Simulation summary

| formula | system | theory | remark | average segregation energy per solute atom, referenced to the solute's most stable site in bulk Mo (negative = bound) [eV] |
|---|---|---|---|---|
| hydrogen at the asymmetric Σ75 (3 -4 0)/(2 -11 10) grain boundary with 52.2° misorientation in body-centered cubic molybdenum | lowest arrangement found, 2.69 solute atoms per nm² | GGA-PBEsol | not checked against measurements | -0.91 |